| Crystal | Space group | Theory | D(E) averaged from about 0.2 eV below to about 0.2 eV above EF [states/eV per atom] | Average Fermi velocity [10⁵ m/s] | Electron spin polarization in an energy window around EF [%] | Maximum site-projected spin moment [μB] |
|---|---|---|---|---|---|---|
| hexagonal VSc2 | P-6m2, #187 | PW91 | 1.071 | 2.686 | -44.48 | 1.685 |